| Formula | Space group | Functional | Remark | Highest optical phonon frequency at Γ [cm-1] |
|---|---|---|---|---|
| Ge4S3SeTe4 | P3m1 | rVV10 | without LO-TO splitting | 326 |